DFT results

| formula | symmetry | method | largest atomic magnetic moment [μB] | saturation magnetization [T] | Fermi-level spin polarization magnitude [%] | energy gain of the FM state over the most stable alternative spin configuration [meV per magnetic atom] |
|---|---|---|---|---|---|---|
| Ta2Cr2C3 | R-3m | r2SCAN meta-GGA | 1.99 | 0.00 | 0.00 | -129 |